DFT results

PBEsol+SOC gives intermetallic YCo<sub>2</sub>Ni<sub>2</sub>Sn (Cmmm, no. 65) an electronic density of states near the Fermi level (within about 0.4 eV) of 1.334 states/eV per atom, a maximum local spin moment of 1.013 μB and a magnitude of the largest atomic orbital magnetic moment of 0.077 μB. r2SCAN+D3(BJ)-ATM predicts that LuSc<sub>3</sub>O<sub>6</sub> (lutetium scandium oxide) (R3, no. 146) has a static relative permittivity of 17.6. Stillinger-Weber (force field) predicts that Zn<sub>3</sub>Cd<sub>2</sub>S<sub>4</sub>Se (Imm2, no. 44) has a modulus of rigidity (Hill average) of 31.90 GPa, a polycrystalline Young's modulus (Hill) of 83.58 GPa, a ν<sub>H</sub> of 0.310, a longitudinal sound velocity v<sub>l</sub> (polycrystalline) of 4.973 km s⁻¹, a polycrystalline transverse sound velocity of 2.609 km s⁻¹ and a θ<sub>D</sub> from elastic constants of 308.8 K. DFT-r2SCAN predicts that A15 IrNb<sub>3</sub> has a min. optical phonon freq. at Γ (imag. as negative) of 112.9 cm^-1.